Simulation summary

Cs$_2$KPdCl$_5$F [Cm] (with the lattice vectors of Rb$_2$KPdCl$_5$F) was studied in PBEsol (remark: doubtful: the average over energy may be far from the value at the Fermi level itself, and can even change the other way), where its N(E) within ~0.2 eV of E$_F$ equals 0.506 states/eV per atom.